Within HSE06, a titanium-on-hafnium substitution complexed with an oxygen vacancy (Ti_Hf–V_O) in orthorhombic hafnium oxide (Pca21, no. 29) (charge -1, spin 1/2, on the O site with 4 Hf at a mean 2.18 Å, about C1 symmetry, nucleus: O with 1 Ti at 2.09 Å and 3 Hf at 2.15 to 2.27 Å, 2.09 Å from the atom with the most spin) (remark: the electron may be partly the host's own; the sign means little, as η is near 1) is found to have a quadrupolar coupling constant χ of oxygen-17 of 0.92 MHz and a quadrupolar asymmetry parameter ηQ of 0.93. A rhodium-on-zirconium substitution (Rh_Zr) in monoclinic zirconia (P21/c, no. 14) (charge 0, spin 1/2, about C1 symmetry, nucleus: O with 1 Rh at 1.90 Å and 2 Zr at 2.10 to 2.19 Å, 1.9 Å from the atom with the most spin) was studied in r2SCAN on HSE06 geometries, where its quadrupolar coupling constant χ of oxygen-17 equals -5.07 MHz and its N↑ − N↓ in the atom's Voronoi cell equals 0.141 electrons.